Computed values

Crystal, Symmetry, Method, Remark, Energy of mixing from Cd2V2O7 and Zn2V2O7 in the C2/m structure [meV/atom]
zinc cadmium vanadium oxide (ZnCdV2O7), "C2, no. 5", DFT (LDA), doubtful: the cell and its end members may not have kept one structure, 8.248